Simulation summary

## Re atom inserted into amorphous Ta75Si25, largest-void insertion with ionic relaxation, mean of the per-site values
r²SCAN results
remark: a learned potential made the glass
Bader charge of Re (at rest): -1.37 e
Bader volume of Re (at rest): 19.8 Å³
magnetic moment of Re (at rest): 0 μB
distance from Re to its nearest atom (at rest): 2.40 Å

## Ni2Si (Pnma), Re migration by the interstitial mechanism, axes b < a < c
r²SCAN results
Bader charge of Re (at the transition state): -0.46 e
magnetic moment of Re (at the transition state): 0 μB
relaxation volume (at the transition state): 27.2 Å³
shortest Re-Ni distance (at the transition state): 2.25 Å
shortest Re-Si distance (at the transition state): 2.26 Å